* uncovered W(110) surface, reaction GaMe3 → GaMe2* + Me* (dissociative adsorption), 1.13 nm² cell: r²SCAN+rVV10 zero-point correction to the adsorption energy before reaction -0.01 eV, zero-point correction to the reaction energy (from the separated reactants to the product) -0.04 eV
* Si(100)-(2×1), with one H on each dimer atom, etch step (*Si)2(*SiH)SiH + H2O2(g) → (*Si)(*SiH)SiH(OH) + *Si(OH) (H2O2 breaking the Si-Si back bond; doped with P; P in place of a subsurface Si, two bonds from the site), 1.18 nm² cell: r²SCAN+rVV10 (remark: a state is metallic, and so sensitive to the k-mesh) zero-point correction to the adsorption energy before reaction 0.04 eV
* clean rutile SnO₂(110) surface, ligand transfer O* + PF5 → O-PF4* + F*, which hands F to a top Sn atom (originally bonded to 5 O), 1.29 nm² cell: r²SCAN+rVV10 (remark: sensitive to the slab's thickness) zero-point correction to the adsorption energy before reaction 0.04 eV, zero-point correction to the reaction energy (from the separated reactants to the product) 0.03 eV
* SiO₂(101) surface (α-cristobalite) bearing 4.9 OH/nm² as single silanols, reaction O-Hf(NEt2)3* + H → O-Hf(NEt2)2* + HNEt2 (ligand's removal by a hydrogen atom; following O-H* + Hf(NEt2)4 → O-Hf(NEt2)3* + HNEt2; the grafted Hf is bonded to one O and one OH of the surface), 1.63 nm² cell: r²SCAN+rVV10 (remark: the surface has already gained unpaired spins) zero-point correction to the adsorption energy before reaction 0.16 eV